[DFT (r2SCAN)] Y₆SiSe₂S₃ (space group C2/m): states at the Fermi level per eV per atom of its element (Y 4d) = 0.57, states at the Fermi level per eV per atom of its element (Si 3p) = 0.10, states at the Fermi level per eV per atom of its element (Se 4p) = 0.068, states at the Fermi level per eV per atom of its element (S 3p) = 0.053